Calculated properties

AcO$_3$Ti (I4/mcm) by r2SCAN → atomic volume 12.8 Å^3/atom
CsN$_{16}$Si$_8$Ta$_3$W (P$\bar{6}$m2) by r2SCAN → heat of formation -1.20 eV per atom
N$_6$Nb$_7$Pt$_2$ (R3m) by r2SCAN → heat of formation -1.10 eV per atom
Ga$_2$Mg$_{29}$Te$_{32}$ (P$\bar{4}$2m) by r2SCAN+rVV10 → calculated density 3.88 g/cm3, decomposition energy (negative if stable) 26 meV per atom, cohesive energy 3.16 eV per atom
CuGe$_6$Te$_7$ (R$\bar{3}$) by r2SCAN+rVV10 → calculated density 5.81 g/cm3
Ac$_2$AsBa$_2$LaS$_4$ (I4/mmm) by r2SCAN → surface energy for the energetically favored orientation and termination 0.35 J/m^2, work function ϕ of the energetically favoured termination of the easiest-to-form crystal face 1.25 eV
Ge$_3$Hf$_5$ (P6$_3$/mcm) by r2SCAN → calculated density 12.20 g/cm3, decomposition energy (negative if stable) 7 meV per atom, cohesive energy 6.22 eV per atom, DOS at E$_F$ 0.37 per eV per atom
CaIn2As2 (P63/mmc) by r2SCAN → atomic volume 26.8 Å^3/atom
GaGeNaSe$_4$ (I$\bar{4}$) by r2SCAN+rVV10 → calculated density 4.21 g/cm3, decomposition energy (negative if stable) 24 meV per atom, cohesive energy 3.42 eV per atom
CuInPb2 (Cmcm) by r2SCAN → atomic volume 25.1 Å^3/atom
CeO$_4$Th (P$\bar{3}$m1) by r2SCAN+rVV10 → heat of formation -3.94 eV per atom
Hg7Si12O24 (P6/mmm) by HSE06 → computed smallest direct gap 1.90 eV, computed E$_g$^SOC 1.52 eV, calculated density 3.89 g/cm3, decomposition energy (negative if stable) 39 meV per atom
GePt$_2$Rh$_3$ (P3m1) by r2SCAN+rVV10, harmonic → lowest zone-centre optical mode frequency calculated with r2SCAN (negative if imaginary) -74 cm-1, max. phonon frequency at q = 0 (r2SCAN, without NAC) 264 cm-1, lowest phonon frequency at cell-doubling wave vectors from r2SCAN (negative values denote imaginary modes) -73 cm-1, largest imaginary phonon frequency (r2SCAN, given as negative, 0 if none) -74 cm-1, r²SCAN maximum phonon frequency ω$_{max}$ 264 cm-1
half-Heusler GePtTi by r2SCAN → mean specific surface energy of the Wulff polyhedron 1.86 J/m^2, fractional area of the dominant set of symmetry-equivalent faces on the Wulff polyhedron 77 %, flatness of the equilibrium crystal shape 1, elongation of the equilibrium crystal habit 1, sphericity of the equilibrium crystal shape 0.92, formation energy at a particle size of 5 nm -0.707 eV per atom
SrTe$_6$ThY$_2$ (C2/m) by r2SCAN+rVV10 → computed smallest direct gap 1.91 eV
ZnGa3ON3 (P1) by HSE06 → computed electronic band gap 2.61 eV
PTa (P6$_3$/mmc) by r2SCAN → heat of formation -0.92 eV per atom
B$_{12}$Hg$_4$Sc$_7$ (P$\bar{3}$m1) by r2SCAN → atomic volume 12.7 Å^3/atom
AlFeIrTi (F$\bar{4}$3m), (210)-oriented surface, no spin by r2SCAN → specific surface energy 3.22 J/m^2
Hf2O (P-3m1) by r2SCAN → atomic volume 15.3 Å^3/atom
Sc5Mg2Hf2Ga4B16 (R-3m) by r2SCAN → heat of formation -0.71 eV per atom
AlSiW (Fdd2) by r2SCAN → calculated density 9.33 g/cm3, decomposition energy (negative if stable) 21 meV per atom, cohesive energy 5.64 eV per atom, DOS at E$_F$ 0.42 per eV per atom
Ca$_{26}$GeS$_{27}$ (Fm$\bar{3}$m) by r2SCAN → atomic volume 23.0 Å^3/atom
NiO$_3$Te (P6$_3$), Va$_{O}^{0}$, O-rich by r2SCANh → formation energy E$_f$ 3.37 eV